According to HSEsol, CoFe2O4 (cobalt ferrite) (Imma, No. 74) has a computed VBM–CBM gap of 1.82 eV.
According to HSE06+D3, mixed-valence perovskite CsAuBr3 has a computed VBM–CBM gap of 1.01 eV. When CsAuBr3 (I4/mmm) is measured, the band gap is 1.6 eV.